According to rev-vdW-DF2, an ordered monolayer of the amine C18H39N (R-NH2 → RNH2*, R = octadecyl) on pristine Pt(111) (molecular coverage 3.75 nm⁻², 1 per periodic cell) has a number of gauche bonds in the tails of 0 per cell, a mean number of bonds to the surface of 1 per molecule and a bond length from the molecule's N to the surface's Pt of 2.15 Å.
At the rev-vdW-DF2 level, an ordered monolayer of the thiol C8H18S (R-SH → RS* + ½ H2, R = octyl) on pristine (110) face of RuAl (molecular coverage 3.99 nm⁻², 1 per periodic cell) (remark: r2SCAN+rVV10's magnetism here may be an artefact) shows a number of gauche bonds in the tails of 0 per cell, a mean number of bonds to the surface of 2 per molecule and a mean bond length from the molecule's S to the surface's Ru of 2.33 Å.
At the rev-vdW-DF2 level, an ordered monolayer of the alcohol C12H26O (R-OH → RO* + ½ H2, R = dodecyl) on pristine Co(0001) (molecular coverage 4.76 nm⁻², 1 per periodic cell) shows a number of gauche bonds in the tails of 0 per cell, a mean number of bonds to the surface of 3 per molecule and a mean bond length from the molecule's O to the surface's Co of 1.99 Å.